Compound & Space group & Case & observed & Method & Remark & Result \\
\hline
Pt3Ni5 & R3m & spins ferromagnetic & - & GGA-PBEsol & - & near-Fermi-level density of states (DOS, window half-width ≈ 0.4 eV) 1.496 states/eV per atom; spin polarization near the Fermi level -53.52 %; highest spin moment of any atom 0.768 Bohr magnetons \\
Zr$_3$Co$_4$Ge$_4$ & Immm, No. 71 & - & - & rSCAN & - & near-Fermi-level density of states (DOS, window half-width ≈ 0.4 eV) 0.685 states/eV per atom \\
Cu6Hf2TaAs6 & P-31m & +1.5% biaxial strain in the (11-20) plane & - & r²SCAN & - & near-Fermi-level density of states (DOS, window half-width ≈ 0.4 eV) 0.341 states/eV per atom; strain energy 4.193 meV per atom; mean in-plane stress (negative in compression) 2.779 GPa \\
AgAu$_4$PdSn$_2$ & Pm, No. 6 & - & - & r²SCAN & - & near-Fermi-level density of states (DOS, window half-width ≈ 0.4 eV) 0.334 states/eV per atom \\
Sn$_2$Si$_4$C$_5$Ge & Pmm2, No. 25 & at 15 GPa & - & r²SCAN & - & near-Fermi-level density of states (DOS, window half-width ≈ 0.4 eV) 0.079 states/eV per atom \\
In$_5$MnPt$_6$ & Immm, No. 71 & - & - & v2-sregTM & - & near-Fermi-level density of states (DOS, window half-width ≈ 0.4 eV) 0.397 states/eV per atom; spin polarization near the Fermi level -4.86 %; highest spin moment of any atom 3.967 Bohr magnetons \\
Co$_2$Ni$_3$Pt$_5$Cu$_6$ & P1, No. 1 & 62% unlike-species pairs, P1 ordering & - & GGA-PBEsol & - & near-Fermi-level density of states (DOS, window half-width ≈ 0.4 eV) 0.994 states/eV per atom; spin polarization near the Fermi level -38.04 %; highest spin moment of any atom 1.758 Bohr magnetons; ΔE relative to the P1 ordered structure (59% unlike pairs) 2.501 meV per atom \\
Hf$_2$MnCo$_3$ & P6$_3$/mmc, No. 194 & - & - & HISS & not the ground state & near-Fermi-level density of states (DOS, window half-width ≈ 0.4 eV) 0.365 states/eV per atom; spin polarization near the Fermi level 6.36 %; highest spin moment of any atom 3.597 Bohr magnetons \\
MoMn$_3$Pd$_{12}$ & P4/mmm, No. 123 & at 6 GPa & - & r²SCAN & - & near-Fermi-level density of states (DOS, window half-width ≈ 0.4 eV) 0.673 states/eV per atom; spin polarization near the Fermi level 1.35 %; highest spin moment of any atom 4.108 Bohr magnetons \\
ZrMo$_2$SnSe$_8$ & P2/m, No. 10 & at 4 GPa & - & r2SCAN+rVV10 & - & near-Fermi-level density of states (DOS, window half-width ≈ 0.4 eV) 0.360 states/eV per atom \\
lithium iron(III) oxide (LiFeO$_2$) & I4$_1$/amd, No. 141 & udud magnetic order & LiFeO2 (tetragonal, I41/amd): ordered moment = 4.5 μB (for Fe, 77 K) & MS0 & doubtful: the cells may be in different spin or electronic states, so their differences needn't come from the stated change & near-Fermi-level density of states (DOS, window half-width ≈ 0.4 eV) 0.210 states/eV per atom; highest spin moment of any atom 2.771 Bohr magnetons; relative energy ΔE (FM start = 0) -280.6 meV per Fe atom \\
In8As3Sb5 & C222 & - & - & HSE & - & near-Fermi-level density of states (DOS, window half-width ≈ 0.4 eV) 0.355 states/eV per atom \\